Cs2RhClBr5 [I4mm] by OFR2 -> magnetic moment per atom 0.11 μB/atom
NiC2N2Se2 [C2/m] by r²SCAN+rVV10 -> magnetic moment per atom 0.29 μB/atom
tetragonal LaCo$_{2}$Sn$_{2}$B [P4/mmm, tetragonal] by DFT-HSE06 -> magnetic moment per atom 0.38 μB/atom
B2 NiMn by rSCAN -> magnetic moment per atom 2.40 μB/atom
orthorhombic Sc$_{4}$LiCu [Cmmm, orthorhombic] by SCAN+rVV10 (remark: doubtful: a missing or small moment may come from starting with too little spin, or none) -> magnetic moment per atom 0.10 μB/atom
tetragonal Cs$_{2}$MoOBr$_{5}$ [I4mm, tetragonal], -3% biaxial strain in the (001) plane by AM05 -> magnetic moment per atom 0.11 μB/atom
triclinic ZnCoP$_{2}$O$_{7}$ [P1, triclinic] by DFT-PBEsol -> magnetic moment per atom 0.27 μB/atom
orthorhombic FeNi$_{5}$ [Cmmm, orthorhombic] by DFT (LDA) -> magnetic moment per atom 0.93 μB/atom